Cs2CaI2Cl2 [I4/mmm] | optB88-vdW (remark: doubtful: it includes the strain energy of another functional's geometry) | excess enthalpy over a mechanical mixture of I4/mmm Cs2CaI4 and I4/mmm Cs2CaCl4 88.63 meV atom⁻¹